Calculated properties

crystal; space group; case; functional; result
BaSrZr2S6; P-6m2; at 8 GPa; PET-OMAD-S (machine-learned potential); mean atomic volume 21 Å^3/atom
TaTi2C2N; I4mm, tetragonal; -; PW91; electronic density of states near the Fermi level (within about 0.2 eV) 0.344 states/eV per atom
Al2Zn; P-3m1, trigonal; biaxial ε_∥ = -1%, (0001) plane; PET-OMAD-S (machine-learned potential); "strain energy per atom 1.053 meV/atom; average of the two in-plane principal stresses (tension taken as positive) -1.137 GPa"
BiNaTe2; R-3m, rhombohedral; -; PW91; C11 57.04 GPa
AlBAs2; R3m, rhombohedral; +3% uniaxial deformation along [0001]; DFT (r2SCAN); lowest zone-center optical phonon frequency (negative if imaginary) 99.41 cm^-1
AlScPAs; Cc, monoclinic; -; PET-OMat-S (machine-learned potential); bulk modulus B 64 GPa
GeSi5N8; I-4, tetragonal; -2% uniaxial deformation along [110]; DFT (PBEsol); computed band gap 3.5 eV
NbTaP2; Imm2, orthorhombic; -; rev-vdW-DF2; bulk modulus B 199 GPa